{"compound": "strontium calcium ruthenium arsenide (SrCaRu₄As₄)", "space_group": "Cmmm", "method": "r2SCAN", "modulus of elasticity in shear [GPa]": 47.6, "Young's modulus E [GPa]": 119}